{"formula": "SiH(NMe2)3 adsorbed on a free monolayer of MoS2", "case": "adsorbed without dissociation, 0.72/nm²", "xc": "r2SCAN+rVV10", "shortest nonbonded distance from adsorbate H to surface S [Å]": 2.78}